BMe3 adsorbed on Si(100)-(2×1), with one OH and one H on each dimer, and every OH on the same side of the row, coverage 0.85 per nm², intact | r2SCAN+rVV10 | shortest bond from adsorbate B to surface O 1.76 Å | largest change in B–C bond distance upon adsorption 0.041 Å